DFT results

Formula & Space group & System & Method & Remark & Calculated band gap [eV] & experiment \\
\hline
TiAuZn$_{4}$ & P6/mmm, no. 191 & - & HSE06 hybrid DFT & - & 0.00 & - \\
MnPbO$_{3}$ & R$\bar{3}$, no. 148 & - & HSE06 hybrid DFT & doubtful: it relaxed to a cell whose proportions differ from the given one's by over 8% & 3.13 & - \\
scandium thiophosphate (ScPS$_{4}$) & P$\bar{1}$, no. 2 & - & HSE06+D3(BJ) & - & 2.65 & - \\
InAl2N3 & I-4m2 & -3% uniaxial strain along [110] & HLE17 & - & 2.10 & - \\
Cd2SiTe4 & I-42m & - & DFT-LDA & - & 1.42 & - \\
m-zirconia & - & - & PBE0 & - & 5.97 & band gap = 5.83 eV (monoclinic, direct) \\
GeSi$_{2}$ & Imma, no. 74 & at a pressure of 6 GPa & TASK & - & 0.78 & - \\
Y4PdZn2Al & R-3m & - & HSE06 hybrid DFT & - & 0.00 & - \\